Computed values

monoclinic MgZn3SSe3 [Pm], +1% biaxial strain parallel to (001) by PBE0@PBE → calculated band gap 3.35 eV
L12 PtNi3 [Pm-3m] by DFT (PBEsol) → net magnetic moment 0.60 μB/atom; vs expt.: saturation moment per atom = 0.415 μB (Cu3Au type, 0 K, ordered state)